Computed values

CN3V4 (Cmmm, no. 65) by DFT-PBE → V/N 9 Å^3/atom
CuZr (Pm-3m, no. 221), +1% uniaxial strain along [110] by DFT (LDA) → V/N 16 Å^3/atom
As4MgSi2Zn (I-4, no. 82), -1.2% uniaxial strain along [110] by HSE06@PBE → computed bandgap 1.9 eV
AlBN2 (Amm2) by rev-vdW-DF2 → V/N 11 Å^3/atom